DFT results

[DFT-LDA] ferroelectric LiNbO3 (R3c) (remark: doubtful: it includes the strain energy of another functional's geometry): energy relative to the P4mm structure = -95.84 meV/atom